Within r2SCAN+rVV10//rev-vdW-DF2, the NH₂ adsorbate on the Ru(0001) slab with a pre-existing adlayer of 1.3 Cp rings/nm² (1.59 nm² cell) (remark: the same calculation in rev-vdW-DF2 missed its lab check on clean surfaces) is found to have an energy of formation from NH₃(g) and H₂(g) of -0.77 eV.
the O₂ interstitial in amorphous InGaZnO₄ with a low mass density of 5.24 g cm⁻³ (at a site beside a void where it rests at charge 0 as a triplet O2 molecule, with O bonded to no metal, and O bonded to no metal, Fermi level at the conduction band minimum, against O2 gas) was studied in r2SCAN (remark: a learned potential made the glass; not checked against measurements, and a related check on crystals missed; without dispersion; one site in one model), where its formation energy in charge state 0 equals -0.16 eV.
Within rev-vdW-DF2, AlHF/Mo(110) (remark: this method missed its lab check; some starts fell apart, so it may be short-lived) is found to have a formation energy relative to Al(s) and HF(g) of -2.85 eV.